According to r2SCAN, PdGdGe [P$\bar{6}$2m] (remark: without LO-TO splitting) has a highest zone-center phonon of 191 cm-1.